Computed values

When the recoil ejection of Si from the surface of reconstructed NH2- and NH-terminated amorphous Si3N4 surface with 3.4 HF/nm² added (kick along the outward normal to the Si atom and not to its ligands, which has 3 Si-N and 1 Si-F bonds to the surface or its ligands and lies 2.02 Å below the highest atom, 1.16 nm² cell at 0 K) is calculated with r²SCAN molecular dynamics (remark: not checked against measurements; it probably has to squeeze past another atom; a learned potential made the glass), the threshold recoil energy (at which the Si leaves as SiF) is 18.5 eV.

When the recoil ejection of Si from the surface of α-cristobalite SiO2(101) surface with 4.9 Cl atoms per nm² (T = 0 K, cell area A = 1.63 nm², outward recoil ⊥ surface, Si bound to 4 substrate O atoms, height −3.37 Å relative to the topmost atom) is calculated with r²SCAN molecular dynamics (remark: not checked against measurements; it probably has to squeeze past another atom), the threshold recoil energy (at which the Si leaves as SiCl2) is 27.1 eV.